Calculated properties

DFT (PBEsol) gives Au2TiAl in Fm-3m a density of states within about 0.2 eV of the Fermi energy of 0.582 states/eV per atom and a mean Fermi velocity ⟨vF⟩ of 4.256 10⁵ m/s.